{"compound": "(0001) face of wurtzite-structure ZnO after hydroxylation, carrying 5.6 OH bridges per nm²", "system": "N atom (in C5H15N2Sn; bonded to 2 C and Sn, and to Zn of the surface) of the adsorbed product of the step O-H* + SnMe(NMe2)3 → O-SnMe(NMe2)2* + HNMe2, θ = 0.92 nm⁻²", "method": "r²SCAN+rVV10", "remark": "the slab has an unscreened polarization field; the product may have lower forms", "d_min(N–C) [angstrom]": 1.46, "longest N–C bond length [angstrom]": 1.47, "r(N-Sn) [angstrom]": 2.22, "distance from adsorbate N to the bonded surface Zn atom [angstrom]": 2.04, "height h above the top non-H atom of the adsorbate-free slab [angstrom]": 0.9}